DFT results

When a Si atom (bonded to 1 F at 1.60 Å, 1 O at 1.64 Å and 2 Si at 2.33 Å; bonded to the added F; 0.6 Å into the Si from the Si/SiO2 interface at the channel's upper face) at a Si dangling bond (backed by two Si and one O) with added F (charge 0; 0.1 Å into the amorphous SiO2 from the Si/SiO2 interface at the channel's upper face) in a stack of La-incorporated HfO$_{2}$/SiO$_{2}$ on Si(001) is calculated with HSE06 ΔSCF (remark: atoms' shifts narrowly missed their lab check; one small model of the interface; the frozen core made Si's shifts 12% too large in test molecules), the Si 2p core-level shift relative to the same atom in the defect-free structure is 0.87 eV.
When a Si atom (bonded to 3 O at 1.65 to 1.72 Å; 1.5 Å from the defect's centre; 5.5 Å into the amorphous SiO2 from the interface) at an O vacancy (charge 0; 4.6 Å into the amorphous SiO2 from the interface) in a stack of SiO2 on 4H-SiC(1-100) is calculated with HSE06 ΔSCF (remark: atoms' shifts narrowly missed their lab check; one small model of the interface; the frozen core made Si's shifts 12% too large in test molecules; includes this model's interface dipole), the ΔBE(Si 2p) vs. the interior average of defect-free 4H-SiC is 2.28 eV.
We ran r2SCAN ΔSCF on HSE06 geometries on a Si atom (bonded to 4 O at 1.60 to 1.63 Å; 2.9 Å from the defect's centre; 4.3 Å into the amorphous SiO2 from the interface) at an O vacancy (charge +2; 1.9 Å into the amorphous SiO2 from the interface) in a stack of Hf$_{0.5}$Zr$_{0.5}$O$_{2}$ (orthorhombic, (100) orientation) on SiO$_{2}$ (amorphous) (remark: atoms' shifts narrowly missed their lab check; one small model of the interface; the alloy is an ordered stand-in; includes a wider rearrangement of the stack; atoms move off their sites; the defect has rebonded away from its first site; the frozen core made Si's shifts 12% too large in test molecules) and found that its Si 2p core-level shift relative to the same atom in the defect-free structure is 0.54 eV.
When a Si atom (bonded to 2 O at 1.61 to 1.63 Å and 2 Si at 2.31 to 2.34 Å; bonded to the added O; 0.6 Å into the Si from the interface) at interstitial O (charge 0; 2.0 Å into the Si from the interface) in a stack of SiO2 on Si(110) is calculated with PBEsol ΔSCF on HSE06 geometries (remark: atoms' shifts narrowly missed their lab check; one small model of the interface; the frozen core made Si's shifts 12% too large in test molecules), the Si 2p core-level shift relative to the mean binding energy inside defect-free Si is 1.28 eV, the initial-state Si 2p CLS vs. the mean line of the defect-free Si interior is 0.47 eV and the final-state relaxation part of the Si 2p chemical shift vs. the average line inside defect-free silicon is 0.81 eV.
We ran HSE06 ΔSCF on r2SCAN geometries on $\mathrm{La_{Hf}}$–$\mathrm{Si_{Hf}}$ in zircon-type HfSiO$_{4}$ (charge -1, atom: Si with 5 O at 1.72 to 1.84 Å, part of the defect) (remark: such values missed their lab check; the frozen core may make Si's shifts 10 to 20% too large) and found that its Si 2p core-level shift relative to the perfect crystal is 2.18 eV.
When a Si atom (bonded to 2 Si at 2.34 to 2.42 Å and 1 Ge at 2.42 Å; 2.0 Å from the defect's centre; 6.4 Å into the Si0.5Ge0.5 from the interface) at a Si vacancy (charge -2; 7.7 Å into the Si0.5Ge0.5 from the interface) in a stack of pseudomorphic Si$_{0.5}$Ge$_{0.5}$ layer on the Si(001) substrate is calculated with HSE06 ΔSCF (remark: atoms' shifts narrowly missed their lab check; one small model of the interface; not converged with the cell's size; the frozen core made Si's shifts 12% too large in test molecules), the Si 2p core-level shift relative to the same atom in the defect-free structure is -0.96 eV.
We ran HSE06 ΔSCF on a Si atom (bonded to 4 N at 1.69 to 1.90 Å; 3.3 Å from the defect's centre; 1.4 Å into the amorphous Si3N4 from the interface) at an N vacancy (charge +1; 1.2 Å into the amorphous Si3N4 from the interface) in a stack of (111)Si/Si$_{3}$N$_{4}$ structure (remark: atoms' shifts narrowly missed their lab check; one small model of the interface; atoms move off their sites; the frozen core made Si's shifts 12% too large in test molecules; includes this model's interface dipole) and found that its Si 2p core-level shift relative to the mean binding energy inside defect-free Si is 3.44 eV.
When a Si atom (bonded to 1 S at 2.13 Å and 3 Si at 2.31 to 2.34 Å; bonded to the added S; 1.3 Å into the Si from the interface) at a Si dangling bond (backed by three Si, a model of the Pb1 centre) with added SH (charge 0; 0.4 Å into the Si from the interface) in a stack of (001)Si/Si$_{4}$O$_{5}$N$_{2}$ structure is calculated with PBEsol ΔSCF on HSE06 geometries (remark: atoms' shifts narrowly missed their lab check; one small model of the interface; the frozen core made Si's shifts 12% too large in test molecules), the Si 2p core-level shift relative to the mean binding energy inside defect-free Si is 0.18 eV, the initial-state Si 2p CLS vs. the mean line of the defect-free Si interior is -0.06 eV and the final-state relaxation part of the Si 2p chemical shift vs. the average line inside defect-free silicon is 0.24 eV.